rhombohedral SeTeZr in R3m, rhombohedral, freestanding sheet, thickness 1 layer by rSCAN (remark: doubtful) => ionization potential (IP) 5.80 eV
hexagonal-diamond germanium in P63/mmc, hexagonal, (11-20) surface, 4.1 Å slab, dangling bonds saturated with H by hybrid DFT (HSE06) => ionization potential (IP) 5.84 eV
I-Cu2WS4 in I-42m, sheet, 2 layers by DFT (PBE) => ionization potential (IP) 5.70 eV
monoclinic O7Sc2SiTi in Cm, monoclinic, (010) surface, 8.7 Å thick film by WC => ionization potential (IP) 6.38 eV
rhombohedral bismuth telluride in R-3m, rhombohedral, freestanding sheet, 2 ML by PBE+D3(BJ) => ionization potential (IP) 4.95 eV; vs expt.: Bi2Te3 (R-3m): ionisation energy 5.3 eV (photoemission threshold)
cubic indium nitride in F-43m, cubic, (110) surface, 3.6 Å thick film by DFT (PBE) => ionization potential (IP) 5.46 eV
platinum disulfide, freestanding sheet, biaxially strained in-plane by +2% by DFT (r2SCAN) => ionization potential (IP) 6.57 eV
hexagonal cadmium sulfide in P63mc, hexagonal, (10-10) surface, 10.9 Å thick film by hybrid DFT (HSE06) => ionization potential (IP) 6.35 eV; vs expt.: CdS (phase not stated): ionisation energy 7.26 eV (photothreshold)
cubic gallium nitride, (110) surface, 6.4 Å thick film by DFT (PBE) => ionization potential (IP) 5.67 eV; vs expt.: GaN (P63mc): ionisation energy 7.5 eV (p-type; sum of electron affinity and band gap)
monoclinic sodium antimonite in C2/c, monoclinic, (110) surface, 9.2 Å thick film by DFT (PBEsol) => ionization potential (IP) 4.03 eV
rhombohedral ordered Cd0.6Hg0.4S0.6Se0.4 in R3m, rhombohedral, (11-20) surface, 8.6 Å thick film by DFT (PBEsol) => ionization potential (IP) 5.68 eV
diamond cubic Si in Fd-3m, (001) surface, 5.4 Å film, hydrogen-capped by DFT (r2SCAN) => ionization potential (IP) 5.55 eV
monoclinic CdSSe2Zn2 in Cm, monoclinic, (010) surface, 8.1 Å thick film by DFT (LDA) => ionization potential (IP) 6.06 eV
monoclinic S4SnZr in P2/m, monoclinic, freestanding sheet, thickness 1 layer by hybrid DFT (HSE06) => ionization potential (IP) 7.23 eV
HfSn3Se2S6, sheet by DFT (PBE) => ionization potential (IP) 6.56 eV
SnBiSbTe4 in R3m, sheet, 1 layer by SCAN => ionization potential (IP) 5.09 eV